Simulation summary

| Formula | Case | Method | Remark | Result |
|---|---|---|---|---|
| the reaction CHCHCHCHC* + O* → CCHCHCHC* + OH* on Ru(10-15) | - | RPBE//rev-vdW-DF2 | not checked against measurements | reaction energy with each species adsorbed separately -0.42 eV |
| Mo (110), bare | reaction imidazole → N2C3H3* + H* (by N-H scission), supercell area of 1.12 nm² | rev-vdW-DF2//r2SCAN+rVV10 | not checked against measurements | reaction energy with the products still adsorbed and the surface annealed, referenced to the separated reactants -2.74 eV |